Computed values

According to transition-state theory on r²SCAN+rVV10, HfCl4 adsorbed on a full inhibitor layer of (tert-butyl)(dimethylamino)dimethylsilane (bound by SiMe2(tBu)(NMe2) + H* → SiC6H15* + C2H7N; 2.1 per nm²) on a-SiO₂ slab with 4.1 surface OH per nm² (simulation cell cross-section 1.45 nm²) (remark: not checked against measurements; one patch of a glass that a learned potential made; the slab has a lower form; with estimated vibrations) has an Arrhenius desorption activation energy of the intact molecule at 250 °C of 0.79 eV, a log10 of the attempt frequency for molecular desorption in s⁻¹ at 250 °C of 17.7, a base-10 logarithm of the rate constant for desorption of the intact molecule in s⁻¹ at 150 °C of 8.4, a base-10 logarithm of the rate constant for desorption of the intact molecule in s⁻¹ at 250 °C of 10.2 and a base-10 logarithm of the rate constant for desorption of the intact molecule in s⁻¹ at 350 °C of 11.4.
According to transition-state theory on ωB97M-V//r²SCAN+rVV10, the reaction C4H9S* → C4H8 + S* + H* at a full inhibitor layer of butanethiol (bound by BuSH + NH2* → C4H9S* + NH3; 3.8 per nm²) on aminated m-HfO₂(001) with 3.8 bridging NH₂/nm² and 3.8 bridging OH/nm² (simulation cell cross-section 1.06 nm²) (remark: r2SCAN+rVV10 missed its lab check on layers' densities and losses; a higher saddle may lie on the way; other bonds change too; the slab has a lower form; with estimated vibrations) has a lg(r_net / s⁻¹) per site, competing pathways excluded, T = 150 °C of -25.4, a lg(r_net / s⁻¹) per site, competing pathways excluded, T = 250 °C of -17.9, a lg(r_net / s⁻¹) per site, competing pathways excluded, T = 350 °C of -12.9 and a lg(r_net / s⁻¹) per site, competing pathways excluded, T = 450 °C of -9.2.
According to optB88-vdW//r²SCAN+rVV10, RuO4 adsorbed on a full inhibitor layer of hexafluoroacetylacetone (enol) (bound by Hhfac → C5HO2F6* + ½ H2; 2.8 per nm²), less one molecule per cell, on bare TiN(100) (1.78 nm² cell) (remark: not checked against measurements; its electronic state is in doubt) has a molecular adsorption energy (negative if bound) of -6.69 eV.
According to transition-state theory on r²SCAN+rVV10, dicobalt hexacarbonyl tert-butylacetylene adsorbed on a full inhibitor layer of (dimethylamino)trimethylsilane (bound by SiMe3(NMe2) → SiC5H14N* + ½ H2; 1.9 per nm²) on clean ruthenium (0001) surface (simulation cell cross-section 1.57 nm²) (remark: not checked against measurements; it binds more strongly between the inhibitors; with estimated vibrations) has a base-10 logarithm of the rate constant for desorption of the intact molecule in s⁻¹ at 150 °C of 12.2.